First-principles data

A Gd atom occupying a Sn lattice site (Gd_{Sn}) in tetragonal rutile SnO₂ was studied in DD-RSH-CAM, where its off-center distance of the Gd dopant, charge state +1 equals 0.40 angstrom.